When Ba$_2$ZnS$_3$ (No. 62) is calculated with r2SCAN+rVV10, the elongation of the Wulff polyhedron is 1.34, the equilibrium morphology flatness is 1.02, the Wulff area fraction of the main facet family is 45 %, the ⟨γ⟩_Wulff is 0.62 J/m2, the ΔE$_f$ (5 nm particle) is -1.846 eV/atom and the ECS sphericity is 0.896. When the (0001) face of AgHf$_4$N$_3$ (No. 166) is calculated with r²SCAN, the surface energy γ is 1.6 J/m2. We ran r2SCAN+rVV10 on the (010) face of zinc titanium nitride (No. 33) and found that its surface energy γ is 2.0 J/m2. When magnesium selenate (No. 62) is calculated with HSE06, the calculated energy band gap is 5.6 eV. When La$_3$AgGeS$_7$ (No. 173) is calculated with r2SCANh, the enthalpy of formation is -1.8 eV/atom. We ran r2SCAN+rVV10 on the (041) face of SbS (No. 14) and found that its surface energy γ is 0.2 J/m2. When Ba$_3$CoN$_3$ (No. 176) is calculated with r²SCAN, the magnetization M is 0.0 μB per atom. We ran r²SCAN on SmIrIn (No. 189) (remark: 4f moments left out) and found that its magnetization M is 0.0 μB per atom. We ran r²SCAN on a dilute Dy dopant in Hf$_6$CN$_2$ (No. 162) and found that its solution energy of Dy relative to its pure element is 0.79 eV, its Dy dissolution enthalpy under solute-saturated conditions is 0.93 eV and its volume change per Dy solute atom is 5.2 Å³. We ran r2SCAN+rVV10 on antifluorite dipotassium oxide and found that its ρ is 2.48 g/cm^3 and its cohesive energy is 2.78 eV/atom. Measurements on it find a density of 2.3 g/cm³ (298 K) and a cohesive energy of 189.2 kcal/mol, or 2.735 eV per atom (antifluorite). When Ti$_3$GaC (No. 63) is calculated with r²SCAN, the bulk modulus B is 157 GPa. When Nd$_5$SnTe$_5$ (No. 12) is calculated with r2SCAN+rVV10, the enthalpy of formation is -1.6 eV/atom. We ran r²SCAN on CsCl-type nickel beryllide and found that its energy cost of the most favourable interchange of two atoms of different species is 2.04 eV. We ran HSE06 on ReHg$_8$As$_7$P$_8$ (No. 1) (remark: without spin-orbit coupling) and found that its calculated energy band gap is 0.1 eV. We ran r2SCAN+rVV10 on Sc$_4$As$_2$O (No. 139) and found that its calculated energy band gap is 0.0 eV. We ran r²SCAN on PtGeS (No. 29) and found that its optical dielectric constant calculated with r2SCAN is 15.63. We ran r²SCAN on Fe$_6$Ga$_2$Al (No. 164) and found that its elastic shear modulus is 74 GPa and its E is 193 GPa. We ran r²SCAN on Li$_{18}$AgTa$_{17}$O$_{36}$ (No. 38) and found that its enthalpy of formation is -2.5 eV/atom. We ran r2SCAN+rVV10 on RbCo$_4$Sb$_{12}$ (No. 204) and found that its highest magnetic moment on any atom is 0.35 Bohr magnetons, its net magnetization is 0.03 T, its abs(P(E$_F$)) is 100 % and its ferromagnetic stabilization energy relative to the lowest competing magnetic order is 14 meV per magnetic atom. We ran r²SCAN on Na$_2$TiF$_5$ (No. 14) and found that its enthalpy of formation is -3.4 eV/atom. When Hf$_3$TaN (No. 221) is calculated with r²SCAN, the magnetization M is 0.0 μB per atom. We ran r²SCAN on the (100) surface of Ca3Pd6Bi5 (Pmmn) (remark: perhaps lowered by a distortion) and found that its surface energy γ is 0.7 J/m2. When CdIn$_4$Sb$_4$Se (No. 160) is calculated with HSE06+D3, the enthalpy of formation is -0.2 eV/atom. When B2 PrMg is calculated with r²SCAN, the ρ is 4.55 g/cm^3, the E$_{compound}$ − E$_{competing}$ phases is -18 meV atom⁻¹ and the DOS(E$_F$) is 1.04 per eV per atom.